Calculated properties

At the collision-limit rate theory on ωB97M-V//ωB97X-D3(BJ) level, the gas-phase proton-transfer reaction InF₃ + CH₃CH₂OH → In(CH₃CH₂O)F₂ + HF (remark: this method missed its lab check on rates; no saddle was found, and the real rate may be far lower; the pair may be trapped as a complex) shows a log10 of the upper-bound bimolecular rate constant in cm³/(molecule·s) at 100 °C (high-pressure limit) of -12.5, a log10 of the upper-bound bimolecular rate constant in cm³/(molecule·s) at 200 °C (high-pressure limit) of -12.0, a log10 of the upper-bound bimolecular rate constant in cm³/(molecule·s) at 300 °C (high-pressure limit) of -11.6 and a log10 of the upper-bound bimolecular rate constant in cm³/(molecule·s) at 400 °C (high-pressure limit) of -11.4.
At the collision-limit rate theory on PW6B95-D3(BJ)//ωB97X-D3(BJ) level, the gas-phase ligand exchange ScH2Br + BH3 → ScH3 + BH2Br (remark: not checked against measurements; no saddle was found, and the real rate may be far lower; the pair may be trapped as a complex) shows a log10 of the upper-bound bimolecular rate constant in cm³/(molecule·s) at 100 °C (high-pressure limit) of -29.4, a log10 of the upper-bound bimolecular rate constant in cm³/(molecule·s) at 200 °C (high-pressure limit) of -25.2, a log10 of the upper-bound bimolecular rate constant in cm³/(molecule·s) at 300 °C (high-pressure limit) of -22.4 and a log10 of the upper-bound bimolecular rate constant in cm³/(molecule·s) at 400 °C (high-pressure limit) of -20.4.
At the collision theory for hard spheres 5 Å across level, the metathesis reaction WH₂Cl₄ + AlH₃ → WH₃Cl₃ + AlH₂Cl in the gas phase (remark: not checked against measurements; no saddle was found, and the real rate may be far lower) shows a log10 of the upper-bound bimolecular rate constant in cm³/(molecule·s) at 100 °C (high-pressure limit) of -9.4, a log10 of the upper-bound bimolecular rate constant in cm³/(molecule·s) at 200 °C (high-pressure limit) of -9.3, a log10 of the upper-bound bimolecular rate constant in cm³/(molecule·s) at 300 °C (high-pressure limit) of -9.3 and a log10 of the upper-bound bimolecular rate constant in cm³/(molecule·s) at 400 °C (high-pressure limit) of -9.2.
According to collision theory for hard spheres 5 Å across, the gas-phase insertion reaction of SiHCl with GaF₃ giving Ga(SiHClF)F₂ (remark: not checked against measurements; no saddle was found, and the real rate may be far lower; may be far slower at low pressure) has a log10 of the upper-bound bimolecular rate constant in cm³/(molecule·s) at 100 °C (high-pressure limit) of -9.5, a log10 of the upper-bound bimolecular rate constant in cm³/(molecule·s) at 200 °C (high-pressure limit) of -9.4, a log10 of the upper-bound bimolecular rate constant in cm³/(molecule·s) at 300 °C (high-pressure limit) of -9.4 and a log10 of the upper-bound bimolecular rate constant in cm³/(molecule·s) at 400 °C (high-pressure limit) of -9.3.
At the collision-limit rate theory on PW6B95-D3(BJ)//ωB97X-D3(BJ) level, the metathesis reaction VCl₄ + BH₃ → VHCl₃ + BH₂Cl in the gas phase (remark: not checked against measurements; no saddle was found, and the real rate may be far lower; a second search found a slower path, over a saddle) shows a log10 of the upper-bound bimolecular rate constant in cm³/(molecule·s) at 100 °C (high-pressure limit) of -11.8, a log10 of the upper-bound bimolecular rate constant in cm³/(molecule·s) at 200 °C (high-pressure limit) of -10.8, a log10 of the upper-bound bimolecular rate constant in cm³/(molecule·s) at 300 °C (high-pressure limit) of -10.2 and a log10 of the upper-bound bimolecular rate constant in cm³/(molecule·s) at 400 °C (high-pressure limit) of -9.7.
According to collision-limit rate theory on PW6B95-D3(BJ)//ωB97X-D3(BJ), the gas-phase ligand exchange NbHF4 + AlH3 → NbH2F3 + AlH2F (remark: not checked against measurements; no saddle was found, and the real rate may be far lower; the pair may be trapped as a complex) has a log10 of the upper-bound bimolecular rate constant in cm³/(molecule·s) at 100 °C (high-pressure limit) of -9.4, a log10 of the upper-bound bimolecular rate constant in cm³/(molecule·s) at 200 °C (high-pressure limit) of -9.3, a log10 of the upper-bound bimolecular rate constant in cm³/(molecule·s) at 300 °C (high-pressure limit) of -9.3 and a log10 of the upper-bound bimolecular rate constant in cm³/(molecule·s) at 400 °C (high-pressure limit) of -9.2.